Simulation summary

According to r2SCAN+rVV10, triclinic AgGe2Te3 (#2) has a shear modulus of 11 GPa and a Young's modulus of 30 GPa.
According to r2SCAN+rVV10, monoclinic Ba2P2Se6 (#14) has a shear modulus of 13 GPa and a Young's modulus of 34 GPa.